According to DFT (r2SCAN), Hf2S3 in Cc, no. 9 has a bulk modulus of 89 GPa.
According to DFT (r2SCAN), Sc2Mo4Si5 in Ibam, no. 72 has a field gradient Vzz (Sc) of -1.07 ×10²¹ V/m², a field gradient's asymmetry (Sc) of 0.88, a quadrupole coupling size (Sc) of 5.67 MHz and a highest NQR line (Sc) of 1.11 MHz.
According to DFT (r2SCAN), Ce2GdPt3Pb3 in Amm2, no. 38 has a theoretical band gap with spin-orbit coupling of 0.00 eV.
According to DFT (r2SCAN), CaZn3In in Cmme, no. 67 has a plasma frequency of 6.00 eV, a rms Fermi velocity of 8.70 ×10⁵ m/s, a resistivity times mean free path of 12.5 ×10⁻¹⁶ Ω m², a lowest plasma frequency of 5.90 eV, a highest plasma frequency of 6.11 eV and a resistivity times mean free path along best axis of 12.0 ×10⁻¹⁶ Ω m².
According to r2SCAN+rVV10, C16H17NO5S in P-1, no. 2 has an electrons per atom (filled shells, C 2p) of 2.7, a band centre from the valence band top (filled shells, C 2p) of -4.64 eV, an electrons per atom (filled shells, H 1s) of 0.7, a band centre from the valence band top (filled shells, H 1s) of -4.86 eV, an electrons per atom (filled shells, O 2p) of 4.5 and a band centre from the valence band top (filled shells, O 2p) of -3.78 eV.
According to DFT (r2SCAN), MgRh2Ga5 in Immm, no. 71 has a field gradient Vzz (Mg) of 2.22 ×10²¹ V/m², a field gradient's asymmetry (Mg) of 0.96, a quadrupole coupling size (Mg) of 10.7 MHz, a highest NQR line (Mg) of 2.85 MHz, a field gradient Vzz (Rh) of 7.09 ×10²¹ V/m² and a field gradient's asymmetry (Rh) of 0.08.
According to DFT (r2SCAN), Y3MgIn in Cmcm has an elastic constant (C44) of 55.0 GPa, an elastic constant (C55) of 20.5 GPa and an elastic constant (C66) of 54.5 GPa.
At the r2SCAN+U+rVV10 level, KBiMn2Cl8 in P-1 shows a mean electron mass of 2.30 electron masses.
According to r2SCAN+rVV10, ZnSnSb2 (zinc tin antimonide) in P-4m2, no. 115 has a theoretical band gap of 0.0 eV. As measured, ZnSnSb2 (phase not stated) has a band gap of 0.4 eV (298 K).
At the DFT (r2SCAN) level, Pd5GaTe in P4/mmm, no. 123 shows an electrons per atom (filled shells, Te 5s) of 1.7, a band centre from the Fermi level (filled shells, Te 5s) of -13.07 eV, an electrons per atom (filled shells, Te 5p) of 4.1 and a band centre from the Fermi level (filled shells, Te 5p) of -4.99 eV.
According to DFT (r2SCAN), Y2Pt4CuSi3 in P-4m2, no. 115 has a resistivity times mean free path along worst axis of 35.0 ×10⁻¹⁶ Ω m².
According to r2SCAN+rVV10, Y6Ge2Te3S in C2/m, no. 12 has a field gradient Vzz (Ge) of -0.79 ×10²¹ V/m², a field gradient's asymmetry (Ge) of 0.44, a quadrupole coupling size (Ge) of 3.75 MHz, a highest NQR line (Ge) of 0.616 MHz, a field gradient Vzz (S) of -0.85 ×10²¹ V/m² and a field gradient's asymmetry (S) of 0.96.